First-principles data

Formula  Space group  System  Functional  Remark  Result  observed
Hf5Si3  P6_3/mcm  -  r²SCAN  -  mass density 11.08 g/cm³; energy relative to the most stable decomposition products 37 meV/atom; cohesive energy 6.56 eV/atom; total DOS at the Fermi energy 0.36 per eV per atom  density = 10.83 g/cm³ (Mn5Si3 type)
LiBa3Zr5Ta3O21  Cmc21  (310) surface  r²SCAN  -  surface formation energy 1.2 J m-2  -
BiScS3  Pnma  (001) surface  r2SCAN+rVV10  -  valence band maximum below the vacuum level 6.1 eV  -
CuGa5Se4S4  P-42m  -  r2SCAN+rVV10  -  max. AOFM for longitudinal acoustic waves 12.86 10⁻¹⁵ s³/kg; maximum n⁷p²/(ρv) for Brillouin scattering 530 10⁻⁹ m² s/kg; pressure coefficient of the mean refractive index 8.72 10⁻³ per GPa; highest photoelastic stress coefficient 23.48 per TPa  -
Tm2Mn3Ge5  P4/mnc  -  r²SCAN  -  E_f -0.5 eV/atom  -
ZrCu2Cd  Fm-3m  -  r²SCAN  -  mass density 8.58 g/cm³; energy relative to the most stable decomposition products 2 meV/atom; cohesive energy 3.81 eV/atom; total DOS at the Fermi energy 0.33 per eV per atom  -
stannite Cu2HgGeTe4  -  temperature: 300, mass of: Hg, mass: 65.0  Boltzmann equation in r2SCAN, with Hg's mass set to 65  without scattering by electrons  r2SCAN Boltzmann-transport lattice thermal conductivity κ_lat at room temperature, averaged over x, y and z, with the mass of one element artificially changed 4.53 W m-1 K-1; lattice thermal conductivity along the most conductive direction at room temperature (BTE, r2SCAN, atomic mass of one element changed) 4.86 W m-1 K-1; lattice thermal conductivity along the least conductive direction at room temperature (BTE, r2SCAN, one element's atomic mass modified) 3.87 W m-1 K-1; ratio of maximum to minimum directional lattice thermal conductivity at room temperature from the Boltzmann transport equation with r2SCAN and an altered atomic mass for one element 1.26; isotopically pure average lattice thermal conductivity at room temperature (r2SCAN, BTE, one element's mass changed) 4.59 W m-1 K-1; a-axis lattice thermal conductivity κ_lat at room temperature with mass substitution on one element (r2SCAN, phonon BTE) 4.86 W m-1 K-1  -
Zr6Sn2O  P4/mnc  wavelength: 555, thickness: 200  GGA-PBEsol  -  CIE b* 2; CIELAB chroma C*_ab 2; α_sol (flat surface) 42 %; visible light transmittance of a film 200 nm thick 0.00 %; energy width of the hyperbolic regime 0.00 eV; polarization-dependent reflectance difference (555 nm) 3 points  -
Sr3Sn2O7  Cmc21  -  r²SCAN  -  magnetic moment per atom 0.0 μB per atom  -
Bi4SeS2  R-3m  gap: HSE06, wavelength: 193, period: 100, width: 30, height: 150  r2SCAN, with independent particles  -  n (film, λ = 193 nm) 0.78; film extinction coefficient at 193 nm 1.52  -
SrAg4Sb2  R-3m  -  r2SCAN+rVV10  -  magnetic moment per atom 0.0 μB per atom  -
Y3AlSe6  Cmc21  -  Boltzmann equation in r2SCAN+rVV10  -  relative coherence contribution to the lattice thermal conductivity at room temperature (BTE, r2SCAN) 8.70 %; ratio of maximum to minimum directional lattice thermal conductivity at room temperature from the Boltzmann transport equation with the r2SCAN functional 1.38; r2SCAN BTE phonon thermal conductivity κ_ph in the direction of poorest heat conduction at room temperature 2.00 W m-1 K-1; mean relative phonon linewidth at room temperature (BTE, r2SCAN) 1.32 %; average lattice thermal conductivity at room temperature (r2SCAN+rVV10) 2.48 W m-1 K-1  -